* hexagonal lanthanum(III) oxide, N replacing O adjacent to a La vacancy defect, charge +1, spin 1/2, on the O site with 4 La at a mean 2.39 Å, about C1 symmetry, nucleus: La with 7 O at 2.36 to 2.67 Å, 3.93 Å from the atom with the most spin: DD-PBE0 on HSE06 geometries (remark: the isotropic part lacks core polarization) isotropic ¹³⁹La hyperfine coupling a 7.18 MHz, axial ¹³⁹La hyperfine coupling b (A∥ = a + 2b) 1.68 MHz